Simulation summary

Compound; System; Theory; Remark; Result
gas-phase dissociation Al(iPr)Cl⁺ → AlCl⁺ + iPr; -; ωB97M-V//ωB97X-D3(BJ); not checked against measurements; dissociation energy at 0 K 3.53 eV
InGaZnO₄ in the amorphous phase; metal atom (of those within 4 Å) whose 1s level changes most at an O vacancy (charge +2); r2SCAN ΔSCF; "not checked against measurements; a learned potential made the glass; some sites include a lasting rearrangement of the glass"; "scatter (1σ) of the core-level Ga 2p binding-energy shift (over 11 sites where that is Ga) 0.39 eV; scatter (1σ) of the core-level In 3d binding-energy shift (over 21 sites where that is In) 0.24 eV; scatter (1σ) of the core-level Zn 2p binding-energy shift (over 32 sites where that is Zn) 0.45 eV"
an isolated pair of neutral Cu and Nb atoms; lowest electronic state found, relative to the separate atoms; scalar-relativistic PBE0; not checked against measurements; "interaction energy (0.3 Å apart) 7671.8 eV; interaction energy (0.35 Å apart) 5147.7 eV; interaction energy (0.4 Å apart) 3581.5 eV; interaction energy (0.45 Å apart) 2546.8 eV; interaction energy (0.5 Å apart) 1864.2 eV; interaction energy (0.6 Å apart) 1025.2 eV"
one Cl atom on pristine 2D SiO₂ (freestanding hexagonal bilayer); at the transition state for passing through; HSE06-D3(BJ) on r2SCAN+rVV10 geometries; -; "net spin moment 1 μB; calculated gap between the filled and empty levels at Γ (in a periodic sheet of 84 atoms) 2.48 eV"
gas-phase reaction ZnH(NiPr2) → ZnH(NHiPr) + propene; -; transition-state theory on CCSD(T)//PBE0-D3(BJ); not checked against measurements; "log10 of the high-pressure rate constant in s⁻¹ (200 °C) -15.8; log10 of the high-pressure rate constant in s⁻¹ (300 °C) -10.7; log10 of the high-pressure rate constant in s⁻¹ (400 °C) -7.1"
the gas-phase dissociative ionization e⁻ + IrCp(CO)(PF3) → IrCp(PF3)⁺ + CO + 2 e⁻; -; B2GP-PLYP-D3(BJ)//ωB97X-D3(BJ); not checked against measurements; thermochemical threshold energy at 0 K 10.21 eV
reaction Co(acac)2(g) + Al(C2H5)3(g) → CoAl(s) + 6 C2H4(g) + 4 CO(g) + 5/2 H2(g); acac: acetylacetonate; ωB97M(2) with measured sublimation enthalpies and rev-vdW-DF2's formation energy of the solid; the same calculation in ωB97M-V missed its lab check; reaction enthalpy at 298 K 6.42 eV
a-In-Zn-O (cation ratio In:Zn = 1:3); "O atom (bonded to 2 In and 2 Zn; 3.16 Å from the defect) at an O vacancy holding one H (charge +1; as H on metal; the missing O was bonded to 1 In and 3 Zn; nearest metals Zn at 1.9 Å, Zn at 1.9 Å, Zn at 2.5 Å, In at 2.7 Å and In at 3.3 Å)"; HSE06 on r2SCAN geometries; "such values missed their lab check; a learned potential made the glass; the structure isn't a minimum in HSE06; the sign means little, as η is near 1"; quadrupole coupling C_Q of ¹⁷O -1.84 MHz